Within r²SCAN on HSE06 geometries, a Lu$_{Hf}$-Sn$_{Hf}$ pair in monoclinic hafnium(IV) oxide (charge +1, spin 1, about C1 symmetry, nucleus: O with 3 Hf at 2.05 to 2.21 Å, 2.58 Å from the atom with the most spin) is found to have a quadrupole coupling eQVzz/h of ¹⁷O of -2.33 MHz and a net spin on the atom (in its Voronoi cell) of 0.118 electrons.
Within r²SCAN+rVV10, a Ga atom (in C2H6Ga; bonded to 2 C, and to Cl of the surface) of reacted GaMe3 (split into C2H6ClGa (with Cl from the slab, with no bond to the surface) and CH3 (on Si)) on (101) face of alpha-cristobalite (SiO$_{2}$) bearing 4.9 chlorine atoms per square nanometer (coverage 0.61 per nm²) (remark: other products may be lower) is found to have a bond length Ga-C of 1.94 Å, a bond length Ga-Cl (to the surface) of 2.19 Å and a height above the adsorbate-free surface's top heavy atom of 1.8 Å.
The etch step (*Si)2SiI2 + I(g) → (*Si)SiI3 + *Si• (I• breaking the Si-Si back bond; once the site has reacted with 1 HI) on Si(111) covered by 1 ML H (one per top Si atom) (1.15 nm² cell) was studied in HSE06-D3(BJ)//r²SCAN+rVV10 (remark: not checked against measurements; without the halogen atom's spin-orbit coupling), where its adsorption energy before reaction (negative if bound) equals -0.69 eV.